Computed values

aqueous [Co(HPO4)(H2O)5], octahedral, quartet, ligand bound by 1 phosphoryl O, protonated at phosphoryl O; ligand, in any protonation state: phosphate / B3LYP-D4/C-PCM with 12 explicit outer waters / mean length of the Co–O bonds to the ligand's phosphoryl donors 2.097 Å / mean Co–O(aqua) distance 2.151 Å / total number of HBs donated to the outer solvating waters 8 / no. of H-bonds accepted from outer H₂O 8
aqueous [Co(C2H6O7P2)(H2O)4], octahedral, quartet, ligand bound by 2 phosphoryl O, protonated at alcohol O and phosphoryl O ×2; ligand, in any protonation state: 1-hydroxyethane-1,1-diphosphonate / B3LYP-D4/C-PCM with 12 explicit outer waters / mean length of the Co–O bonds to the ligand's phosphoryl donors 2.120 Å / mean Co–O(aqua) distance 2.151 Å / total number of HBs donated to the outer solvating waters 8 / no. of H-bonds accepted from outer H₂O 6
[Co(HPO$_{4}$)(H$_{2}$O)$_{5}$]⁺ dissolved in water, octahedral, singlet, ligand bound by 1 phosphoryl O, protonated at phosphoryl O; ligand, in any protonation state: phosphate / B3LYP-D4/C-PCM with 12 explicit outer waters / mean length of the Co–O bonds to the ligand's phosphoryl donors 1.895 Å / mean Co–O(aqua) distance 1.927 Å / total number of HBs donated to the outer solvating waters 9 / no. of H-bonds accepted from outer H₂O 5